Simulation summary

Task: estimate the DFT (r2SCAN) result for V4CrRu (space group Cmmm).
Answer: g(E_F) 0.44 per eV per atom

Q: What does DFT (r2SCAN) give for BaCa7Mg5 (space group Imm2)?
A: The g(E_F) is 0.92 per eV per atom.

Task: estimate the DFT (r2SCAN) result for PdCu4Ag (space group F-43m).
Answer: g(E_F) 0.42 per eV per atom

Q: What does DFT (r2SCAN) give for Ag2CuSb (space group P4/mmm)?
A: The g(E_F) is 0.27 per eV per atom.

Q: What does DFT (r2SCAN) give for YAu2 (space group Cmcm)?
A: The g(E_F) is 0.51 per eV per atom.

Task: estimate the DFT (r2SCAN) result for La2PtSi2 (space group C2/m).
Answer: g(E_F) 0.59 per eV per atom

Q: What does DFT (r2SCAN) give for ordered Zr0.5Ti2.5Co2 (space group P4/mmm)?
A: The g(E_F) is 0.69 per eV per atom.

Task: estimate the DFT (r2SCAN) result for Ti2NiRu (space group P4/mmm).
Answer: g(E_F) 0.50 per eV per atom

Task: estimate the DFT (r2SCAN) result for NdNiAl4 (space group Cmcm).
Answer: g(E_F) 0.33 per eV per atom

Task: estimate the DFT (r2SCAN) result for ScTaGe (space group I4/mmm).
Answer: g(E_F) 0.67 per eV per atom

Task: estimate the DFT (r2SCAN) result for FeAuAl2 (space group P4/mmm).
Answer: g(E_F) 0.24 per eV per atom

Q: What does r²SCAN+rVV10 give for niobium tetratelluride (space group P4/ncc)?
A: The g(E_F) is 0.15 per eV per atom.

Task: estimate the DFT (r2SCAN) result for Ti8NiCu3 (space group P4/mmm).
Answer: g(E_F) 0.54 per eV per atom

Task: estimate the DFT (r2SCAN) result for Ta4MnFe3 (space group P4/mmm).
Answer: g(E_F) 0.53 per eV per atom

Q: What does DFT (r2SCAN) give for La3NiGa8Al2 (space group Pmmm)?
A: The g(E_F) is 0.26 per eV per atom.

Task: estimate the DFT (r2SCAN) result for Lu5Zr3Ni16As12 (space group P-62m).
Answer: g(E_F) 0.49 per eV per atom

Task: estimate the DFT (r2SCAN) result for Ca2MgAgN (space group P4/mmm).
Answer: g(E_F) 0.44 per eV per atom

Task: estimate the DFT (r2SCAN) result for Na2CuZnF8 (space group Cmmm).
Answer: g(E_F) 0.40 per eV per atom

Task: estimate the DFT (r2SCAN) result for La4Pt3Cu (space group Pm).
Answer: g(E_F) 0.82 per eV per atom

Task: estimate the DFT (r2SCAN) result for Nb4Rh5Ir (space group P-1).
Answer: g(E_F) 0.70 per eV per atom

Q: What does DFT (r2SCAN) give for Ca2Ni3CuSb4 (space group P-4m2)?
A: The g(E_F) is 0.42 per eV per atom.

Task: estimate the DFT (r2SCAN) result for ScAgZnGa (space group F-43m).
Answer: g(E_F) 0.37 per eV per atom

Q: What does DFT (r2SCAN) give for CrRh2Pd (space group R-3m)?
A: The g(E_F) is 0.87 per eV per atom.

Task: estimate the DFT (r2SCAN) result for Ni3CdN (space group Pm-3m).
Answer: g(E_F) 0.50 per eV per atom